| Formula | Method | Remark | Result |
|---|---|---|---|
| individual Co adatom at the Zr(0001) B-step with triangular microfacets | transition-state theory on r²SCAN+rVV10 with PBEsol's prefactor | this method missed its lab check on barriers; functionals disagree on its spin; the slab's magnetism may be an artefact | rate constant k(25 °C) per path for terrace hops 2.6e+10 s⁻¹; rate constant k(100 °C) per path for terrace hops 7.4e+10 s⁻¹ |
| single tin adatom at an A-type step, with its square microfacet, on Ir(111) | transition-state theory on RPBE with r²SCAN+rVV10's prefactor | the same calculation in r2SCAN+rVV10 missed its lab check on barriers | rate constant k(25 °C) per path for terrace hops 1e+10 s⁻¹; rate constant k(100 °C) per path for terrace hops 2.8e+10 s⁻¹ |
| individual Au adatom at the Ag(111) B-step with triangular microfacets | transition-state theory on PBEsol with r²SCAN+rVV10's prefactor | the same calculation in r2SCAN+rVV10 missed its lab check on barriers | rate constant k(25 °C) per path for terrace hops 4.3e+10 s⁻¹ |
| isolated Ni adatom at a close-packed step edge of Rh(100) | transition-state theory on PBEsol | the same calculation in r2SCAN+rVV10 missed its lab check on barriers | rate constant k(25 °C) per path for terrace hops 0.0062 s⁻¹; rate constant k(100 °C) per path for terrace hops 5.7 s⁻¹; rate constant k(250 °C) per path for terrace hops 14000 s⁻¹; rate constant k(400 °C) per path for terrace hops 1e+06 s⁻¹ |
| a single Sn adatom at a close-packed step of Cu(100) | transition-state theory on PBEsol with r²SCAN+rVV10's prefactor | the same calculation in r2SCAN+rVV10 missed its lab check on barriers | rate constant k(25 °C) per path for terrace hops 16000 s⁻¹; rate constant k(100 °C) per path for terrace hops 720000 s⁻¹; rate constant k(250 °C) per path for terrace hops 5.3e+07 s⁻¹; rate constant k(400 °C) per path for terrace hops 5.7e+08 s⁻¹ |
| single niobium adatom at an A-type step, with its square microfacet, on Ru(0001) | transition-state theory on RPBE with PBEsol's prefactor | the same calculation in r2SCAN+rVV10 missed its lab check on barriers | rate constant k(25 °C) per path for terrace hops 86000 s⁻¹; rate constant k(100 °C) per path for terrace hops 2.8e+06 s⁻¹; rate constant k(250 °C) per path for terrace hops 1.5e+08 s⁻¹; rate constant k(400 °C) per path for terrace hops 1.3e+09 s⁻¹ |
| a single Ag adatom at a B step (with a triangular microfacet) of Pd(111) | transition-state theory on PBEsol | the same calculation in r2SCAN+rVV10 missed its lab check on barriers; the program warned about an electronic state | rate constant k(25 °C) per path for terrace hops 5.1e+10 s⁻¹ |
| single cobalt adatom at an A-type step, with its square microfacet, on Au(111) | transition-state theory on r²SCAN+rVV10 | this method missed its lab check on barriers | rate constant k(25 °C) per path for terrace hops 3.7e+10 s⁻¹; rate constant k(100 °C) per path for terrace hops 8e+10 s⁻¹ |